Simulation summary

[LAK on r²SCAN geometries] C-doped GaP (F-43m, 6.25% of P sites substituted, 1.5×10²¹ cm⁻³), periodically doped with neutral impurities, r2SCAN cell parameters from before doping, excluding SOC (remark: the same calculation in HSE06 missed its lab check): optical effective mass of the undoped host at the same hole concentration in the rigid-band approximation = 0.510 mₑ, unscreened Drude plasma frequency of the pure host with equivalent rigid-band hole doping = 2.04 eV
[r2SCAN] α-Ga2O3 (R-3c) with Si on 3.12% of the Ga sites (1.3×10²¹ cm⁻³), periodic array of neutral dopants, at the undoped r2SCAN lattice, no spin-orbit coupling (remark: the same calculation in HSE06 missed its lab check): optical effective mass of the undoped host in the rigid-band approximation at the same electron concentration = 0.438 mₑ, unscreened intraband plasma energy ħω_p of the dopant-free host with the Fermi level rigidly shifted to the same electron density = 2.02 eV